DFT results

[HSE06 hybrid DFT] Cd4SiAs4 (I4_1/amd, tetragonal): calculated band gap = 0.90 eV
[r2SCAN meta-GGA] Nb2B2C (R-3m, rhombohedral): bulk modulus = 302 GPa